| Crystal | Symmetry | Case | Theory | Remark | Electron band mass [m_e] |
|---|---|---|---|---|---|
| CuAgC8N6 | Cm | - | rev-vdW-DF2 | doubtful | 3.91 |
| Al4 Ge1 Sb2 Se1 | No. 121 | - | r²SCAN | - | 0.17 |
| C4 Cl4 S3 | No. 2 | under an applied pressure of 2 GPa | rVV10 | - | 1.50 |
| NaLiHgTe2 | I-4m2 | - | GGA-PBEsol | doubtful: the gap is so narrow that the bands may be inverted | 0.05 |
| Ca1 Sn2 Te3 | No. 164 | (0001) in-plane biaxial strain of -2% | DFT-LDA | doubtful | 0.15 |
| Ca2 F8 Ge1 | No. 12 | - | GGA-PBEsol | - | 0.76 |
| Cs2 F6 N1 Na1 | No. 225 | under an applied pressure of 3 GPa | GGA-PBEsol | - | 1.48 |
| Pb3O4 | P42/mbc | -2% biaxial strain in the (100) plane | GGA-PBEsol | - | 0.36 |
| Li2 Ra1 Se4 Si1 | No. 121 | - | MS0 | - | 0.42 |
| TaNbN2 | Imm2 | -2% biaxial strain in the (001) plane | GGA-PBEsol | doubtful: the gap is so narrow that the bands may be inverted | 0.40 |
| Hg1 Mg2 S2 Te1 | No. 119 | - | GGA-PBEsol | - | 0.16 |
| Ge1 Li1 N1 O1 | No. 148 | - | mBJ | - | 0.93 |
| ordered Sn0.2Si0.8C | No. 156 | - | GGA-PBEsol | - | 0.36 |
| Mg1 O4 Sr1 | No. 12 | under an applied pressure of 12 GPa | HSE | - | 0.74 |
| Ba3 S1 Se2 | No. 71 | sheared by +1.5% between the [001] and [100] axes | GLLB-SC | doubtful | 0.45 |
| Al1 Ba2 Nb1 O6 | No. 225 | (111) in-plane biaxial strain of +2% | r²SCAN | doubtful: the result may have an error that comes from the set-up or the analysis | 1.12 |